| crystal | symmetry | system | theory | remark | result |
|---|---|---|---|---|---|
| Ca4TbO(BO3)3 | Cm, No. 8 | - | r2SCAN | 4f levels left out | calculated band gap 5.1 eV |
| Ba2Zn2ClF7 | P21/m, No. 11 | - | r2SCAN | - | static permittivity 13 |
| Ca2SnO4 | Pbam, No. 55 | - | r2SCAN | - | compliances at 0 K (S11) 4.77 1/TPa; compliances at 0 K (S22) 7.69 1/TPa; compliances at 0 K (S33) 4.68 1/TPa; compliances at 0 K (S12) -2.16 1/TPa; compliances at 0 K (S13) -0.30 1/TPa; compliances at 0 K (S23) -2.20 1/TPa |
| Li2Sn(OH)6·2H2O | P21/c, No. 14 | n-type conduction | r2SCAN with spin–orbit coupling | - | Seebeck coefficient at 600 K (doping 1e+18 per cm³) -499 μV/K; Seebeck coefficient at 600 K (doping 1e+19 per cm³) -304 μV/K; Seebeck coefficient at 600 K (doping 1e+20 per cm³) -130 μV/K |
| Na2LiAlP2 | Cmce, No. 64 | n-type conduction | HSE06 with spin–orbit coupling | - | Seebeck coefficient at 300 K (doping 1e+18 per cm³) -538 μV/K; Seebeck coefficient at 300 K (doping 1e+19 per cm³) -342 μV/K; Seebeck coefficient at 300 K (doping 1e+20 per cm³) -161 μV/K; Seebeck coefficient at 300 K (doping 1e+21 per cm³) -38 μV/K |
| V2MoO8 | C2/m, No. 12 | - | HSE06 with spin–orbit coupling | - | undoped carriers of each sign (600 K) 5.9e+16 per cm³; undoped carriers of each sign (900 K) 1.4e+18 per cm³ |
| KNiIO6 | P312, No. 149 | valence-band holes | r2SCAN with spin–orbit coupling | The holes are so heavy that they may hop rather than move in bands, which the calculation assumes | highest power factor over relaxation time (300 K) 8.9 ×10¹⁰ W/(m K² s); highest power factor over relaxation time (600 K) 11 ×10¹⁰ W/(m K² s); highest power factor over relaxation time (900 K) 11 ×10¹⁰ W/(m K² s) |
| CuInTe2 | I-42d, No. 122 | valence-band holes | HSE06 with spin–orbit coupling | - | highest power factor over relaxation time (300 K) 5.1 ×10¹⁰ W/(m K² s); highest power factor over relaxation time (600 K) 15 ×10¹⁰ W/(m K² s); highest power factor over relaxation time (900 K) 30 ×10¹⁰ W/(m K² s) |